ZrCl₄ adsorbed on an amorphous SiO₂ surface with 2.1 –OTMS and 2.1 OH per nm², molecular adsorbate, areal density 0.69 nm⁻²
functional: r2SCAN+rVV10
remark: distant slab atoms move, so it may depend on the cell's size; one small patch, and a learned potential made the glass; the surface is metastable, as it has a lower form
shortest bond from adsorbate Zr to surface O: 2.32 Å
largest change in Zr-Cl bond length on adsorption: 0.104 Å